Calculated properties

baddeleyite-type hafnium oxide, (Nb_Hf + F_i) complex, charge +1, spin 1/2, about C1 symmetry, nucleus: Hf with 7 O at 2.05 to 2.26 Å, 3.01 Å from the atom with the most spin; HSE06 hybrid DFT (remark: the isotropic part lacks core polarization); hafnium-177 hyperfine interaction tensor eigenvalue closest to zero: -6.19 MHz; ¹⁷⁷Hf A-tensor eigenvalue of intermediate magnitude: -6.45 MHz; principal component of A(¹⁷⁷Hf) with the largest absolute value: -7.16 MHz
ordered Hf0.5Zr0.5O2 in No. 7, (Y_Zr + V_O) complex, polar orthorhombic phase, Hf and Zr in alternate (001) planes, charge +2, spin 1/2, on the O site with 1 Hf and 2 Zr at a mean 2.11 Å, about C1 symmetry, nucleus: Hf with 7 O at 2.07 to 2.24 Å, 2.11 Å from the atom with the most spin; HSE06 hybrid DFT (remark: the isotropic part lacks core polarization); hafnium-177 hyperfine interaction tensor eigenvalue closest to zero: -15.4 MHz; ¹⁷⁷Hf A-tensor eigenvalue of intermediate magnitude: -15.5 MHz; principal component of A(¹⁷⁷Hf) with the largest absolute value: -16.7 MHz